DFT results

Within HSE06, orthorhombic NaGdTiO₄ (space group Pbcm, #57) is found to have a calculated direct gap E_g^dir of 4.23 eV.
tetragonal Y₂IrAgC (space group P4/mmm, #123) was studied in r²SCAN, where its DOS at E_F equals 0.29 per eV per atom.
Within r2SCAN+rVV10, C6H12ClCuNO5 (space group Cc) is found to have a K/G of 2.43, a speed of longitudinal sound waves of 4.35 km s⁻¹, a transverse sound velocity of 2.24 km s⁻¹, a mean sound velocity v_m of 2.51 km s⁻¹, a Debye temperature of 367 K and a minimum lattice thermal conductivity κ_min of 1.2 W/(m K).
monoclinic Rb₃Pb₂US₆ (space group C2/m, #12) was studied in HSE06, where its calculated electronic band gap equals 2.24 eV.
Within r²SCAN, tetragonal Zr₅Te₄ (space group I4/m, #87) is found to have a G of 34.9 GPa, a Young's modulus (Y) of 90.2 GPa, a Poisson's ratio ν of 0.29, a theoretical density of 7.01 g/cm^3, a B of 72.4 GPa and a Ranganathan–Ostoja-Starzewski anisotropy index of 0.57.
Within r²SCAN, MgTh8S17 (space group C2/m) is found to have a Bader partial charge averaged over Mg sites of 1.70 e, a Bader partial charge averaged over Th sites of 2.40 e and a Bader partial charge averaged over S sites of -1.23 e.
rhombohedral La₄MgGa₂ (space group R-3m, #166) was studied in r²SCAN, where its NN La–Ga separation equals 3.12 Å and its NN La–Mg separation equals 3.35 Å.
orthorhombic FeGaF₅ (space group Immm, #71) was studied in r2SCAN+U shifted to the HSE06 gap, where its refractive index at 589 nm for light polarized along a equals 1.48, its refractive index along the b axis at 589 nm equals 1.49 and its refractive index along the c axis at 589 nm equals 1.49.